Calculated properties

| crystal | space group | system | functional | remark | result |
|---|---|---|---|---|---|
| gaseous AsO(OH) | - | name: hydroxooxoarsenic | G0W0@ωB97X-D3(BJ)//ωB97X-D3(BJ) | not checked against measurements | negative of the energy of occupied level 8 relative to vacuum, counted from the highest, degenerate levels grouped 29.5 eV; negative of the energy of occupied level 9 relative to vacuum, counted from the highest, degenerate levels grouped 32.1 eV |
| zinc telluride | - | B-on-Zn substitution, charge +1, no free-carrier scattering, 1e20 defects/cm³ | r2SCAN + T-matrix and Boltzmann transport | this method missed its lab check on dopants that give free carriers | mean rate of pure mass-difference scattering of phonons by defects at 0.5 THz 0.016 ns⁻¹; mean rate of pure mass-difference scattering of phonons by defects at 1 THz 0.36 ns⁻¹; mean rate of pure mass-difference scattering of phonons by defects at 1.5 THz 4.1 ns⁻¹; mean rate of pure mass-difference scattering of phonons by defects at 2 THz 19 ns⁻¹ |
| a-In-Zn-O (cation ratio In:Zn = 1:5) | - | Zn atom (bonded to 4 O; 3.71 Å from the defect) at interstitial H (charge -1; as H on metal; nearest metals Zn at 1.7 Å, Zn at 1.8 Å, Zn at 2.2 Å, Zn at 2.7 Å and Zn at 2.7 Å) | HSE06 on r2SCAN geometries | such values missed their lab check; a learned potential made the glass; usually not the lowest form at this charge | electric quadrupole interaction constant C_Q(⁶⁷Zn) 17.1 MHz |
| Si(001)-2×1 with adsorbed Cl on all spectator sites | - | band of the antisymmetric Si-Cl stretch of Cl bonded to Si (one mode per cell) at the reacting site after the step SiHCl3(g) → SiHCl2* + Cl* (at the two atoms of one dimer (bare Si and bare Si)), supercell cross-section 2.4 nm² | PBEsol | not checked against measurements; the product may have lower forms | IR intensity per cell from the dynamic dipole normal to the surface 0.0 km/mol |
| bare W(110) surface | - | surface W atom (bonded to H and 10 W, and to Si of the adsorbate; level with the adsorbate-free surface's top heavy atom; one of 3 alike) beside intact adsorbed SiH4, adsorbed at an areal density of 0.88/nm² | RPBE ΔSCF on r2SCAN+rVV10 geometries | its lab check passed, but had no case like this; partly dissociated, with a bond stretched by over 18%; at best metastable, as a reacted form is lower | W 4f7/2 BE (vs. EF, one-point calibration to experiment) 31.11 eV; W 4f7/2 chemical shift referenced to the substrate's own W 4f7/2 line -0.29 eV |
| wurtzite Al₀.₆₇Sc₀.₃₃N(0001) film sandwiched between Ti-terminated TiN(111) electrodes under short-circuit conditions | - | 8 cation planes thick, ordered alloy with zigzag chains of the rarer cation, rock-salt TiN strained to fit the film, single domain, with In in place of all the outermost cations at its top interface | PBEsol with a finer k-mesh on r2SCAN+rVV10 geometries | not checked against measurements; the electrode is strained by up to 5.6%; an interface reacted | energy asymmetry between the polar states, E(Pup) − E(P_down) -2.09 J m⁻² |
| splitting of chemisorbed CH₃N(CH₃)CH₂CH₂N into adsorbed CH₃N(CH₂)CH₂CH₂N and a hydrogen adatom on Al-terminated Ni₂Al₃(101̄1) | - | - | rev-vdW-DF2 | not checked against measurements | reaction energy with each species adsorbed separately -0.57 eV |
| pristine Pt(111) | - | band of the antisymmetric Pt-O stretch of O bonded to three Pt (2 modes per cell) at the reacting site after the step RuO4 → RuO3* + O*, supercell cross-section 1.1 nm² | PBEsol | the product may have lower forms | mean bond length ⟨r⟩ of the stretching bonds 2.032 angstrom |
| IrCl₃* → IrCl₂* + Cl* on Ir(111) precovered with 7.8 Si/nm² | - | cell cross-section 1.03 nm^2 | harmonic transition-state theory on r2SCAN+rVV10//rev-vdW-DF2 | the same calculation in rev-vdW-DF2 missed its lab check on clean surfaces' barriers; the surface itself rearranges; may be too fast, as any rise to the separated fragments isn't counted | log10 of the reactive uptake coefficient per gas-surface collision at T = 300 °C 0.0 |
| diffusion of the Si vacancy along the (112)[1-10] symmetric tilt grain boundary in C11b WSi2 | - | - | PBEsol | not checked against measurements | migration activation energy Ea,m parallel to [11̄0] 1.34 eV; migration activation energy Ea,m parallel to [111̄] 1.88 eV; lowest-direction migration energy relative to bulk 0.67 eV; migration barrier in the easiest direction minus the bulk's, plus the segregation energy -0.71 eV |
| polar orthorhombic (Pca21) HfO2 with Mg on 6.25% of the cation sites and W on 6.25% of the cation sites | - | stress-free, one quasi-random Hf28Mg2W2O64 cell, uniform polarization reversal with the polar and spacer layers swapping roles | r2SCAN | the same calculation in r2SCAN+rVV10 missed its lab check; real films switch at far lower fields | Ec (intrinsic, max. path slope, forward) 20.1 MV/cm; intrinsic coercive field from the maximum slope of the switching path, backward 18.1 MV/cm |
| α-aluminum oxide | - | Ptᵢ center, overall spin moment 0 μB when the defect charge is 0, 1 μB when it is -1, metastable arrangement when it is 0 | DD-r2SCAN | one charge is never the lowest (negative U); such values missed their lab check | Franck-Condon photoionization energy for electron release from charge -1 4.13 eV; vertical emission energy for radiative capture of a hole by the defect in charge state -1 6.02 eV |
| Si-Si scission by OH⁻(aq) (Si model cluster: Si(OH)₃-SiH₂SiH₃) | - | extra explicit waters: 3, etchant: 1 M, mechanism: associative | B3LYP-D4/C-PCM | this method missed its lab check | ΔG at 25 °C from the lower to the upper of the two points defining the ωB97M-V barrier 63.1 kJ mol⁻¹ |
| GaSe-type In₂SeTe bilayer in AbbA BccB stacking with the layers facing each other through their Se planes, each layer Se-In-In-Te from the interface outward | - | stacking listed bottom to top, anions in uppercase | optB86b-vdW | not checked against measurements | vacuum-aligned VBM (upper-side vacuum) -5.348 eV; conduction band edge with respect to the vacuum level above the slab -4.523 eV |
| (Zn, La) co-substituted perovskite BaZrO₃ (1 Zn on Zr sites and 2 La on Ba sites per 8 formula units) | - | most favorable arrangement found, cell and ions relaxed, space group P1, pseudo-cubic axes with a ≤ b ≤ c, monodomain fixed-strain response at 0 K | PBEsol | the same calculation in r2SCAN+rVV10 missed its lab check; the cell is polar, so this may be a frozen ferroelectric's response | directionally averaged static relative permittivity εr 44.4; static κ along the a axis 42.2; static relative permittivity along the b axis 46.4; static dielectric constant along c 44.6 |
| S-substituted polar orthorhombic Hf₀.₅Zr₀.₅O₂ (Pca2_1) with S on 1.56% of the anion sites | - | stress-free, one SQS (Hf₁₆Zr₁₆O₆₃S), homogeneous switching, polar layers become spacers and spacers become polar | r2SCAN+rVV10 | not checked against measurements; another path to the same state is lower | ferroelectric switching barrier 90.3 meV per formula unit |
| Mo segregated at the Σ9 (221)[11̄0] symmetric tilt grain boundary in fcc Rh | - | one impurity atom per 0.87 nm² | PBEsol | only its sign in r2SCAN was checked against measurements | Rice-Wang change in work of separation per solute atom, solute at its most stable site on either fracture surface (negative if embrittling) -0.21 eV |
| bilayer of GaSe-type Ga2SSe (S-Ga-Ga-Se from the bottom) on HfS2 midway between AbC AccA and AbC BaaB stacking | - | stacking notation starts at the bottom, capitals mark anions, common in-plane lattice imposed on the layers | rev-vdW-DF2 | not checked against measurements | electrostatic potential difference (vacuum above minus vacuum below) 262.9 mV |
| (101)-oriented alpha-cristobalite SiO₂ with a silanol number of 4.9 OH/nm2 (all single silanols) | - | reaction Sn-O-H* + ZnEt2 → Sn-O-ZnEt* + C2H6 (next cycle's ligand exchange; following O-H* + SnCl4 → O-SnCl3* + HCl and then O-SnCl3* + H2O → O-SnCl2(OH)* + HCl and then O-SnCl2(OH)* + H2O → O-SnCl(OH)2* + HCl and then O-SnCl(OH)2* + H2O → O-Sn(OH)3* + HCl; the grafted Sn is bonded to one O and one OH of the surface), slab area 1.63 nm² per cell | transition-state theory on r2SCAN+rVV10 | this method missed its lab check on barriers; the starting surface has a lower form | log10 surface reaction rate constant (s⁻¹, from the adsorbed state, 300 °C) 7.9; log10 surface reaction rate constant (s⁻¹, from the adsorbed state, 400 °C) 8.6 |
| hydroxylated h-La₂O₃(0001) (10.0 OH nm⁻²) | - | band of the bend of OH bonded to two La (mixed with the bend of OH bonded to three La; the 2nd highest in wavenumber of 3 such; one mode per cell) at the reacting site before the step O-H* + MoO2Cl2 → O-MoO2Cl* + HCl, supercell cross-section 1.2 nm² | rev-vdW-DF2 | such values missed their lab check in r2SCAN+rVV10; one of several forms of this termination | vibrational frequency in the harmonic approximation 628 cm-1 |
| 4H-silicon carbide | No. 186 | Ba_C center, polytype 4H, C h-site, defect charge +2, spin 2S = 2, no carrier-phonon scattering, N_def = 1×10²⁰ cm⁻³ | r2SCAN + T-matrix and Boltzmann transport | this method missed its lab check on dopants that give free carriers; the defect's scattering is probably a little low; leaves out scattering by the defect's spin or reorientation | 300 K lattice thermal conductivity k⊥c 135 W/m-K; lattice thermal conductivity along the c axis at 300 K 121 W/m-K |
| V_As–H complex near the Al₂O₃/cation-terminated In₀.₅Ga₀.₅As(001) interface | - | In₀.₅Ga₀.₅As side, 7.9 Å from interface 1, i.e. the upper (001) face of In₀.₅Ga₀.₅As with cation termination meeting Al₂O₃ | HSE06 | one site in one model; one charge is only metastable; this method missed its lab check | ε(+1/0) − E_VBM, In₀.₅Ga₀.₅As -0.16 eV |
| wurtzite GaN | P63mc | Be on Ga's site next to Mg on Ga's site, net spin 0 μB at charge 0 and 1 μB at charge -1 | HSE06 | one charge is never the lowest (negative U); the spin is unsure; one vibration describes it poorly; from an extrapolated curve; such values missed their lab check | SHR in charge state 0, from the geometry of charge state -1 13; SHR in charge state -1, from the geometry of charge state 0 62 |
| monoclinic HfO2 | P21/c | Al on Hf's site next to Y on Hf's site, charge -2, atom: O with 1 Al at 1.86 Å, 1 Hf at 2.07 Å and 1 Y at 2.24 Å, 1.9 Å from the defect | PBEsol ΔSCF on r2SCAN geometries | such values missed their lab check | O 1s XPS chemical shift vs. the equivalent site in the defect-free crystal -0.93 eV; O 1s core-level binding energy shift relative to the average over O sites in the perfect crystal -1.17 eV |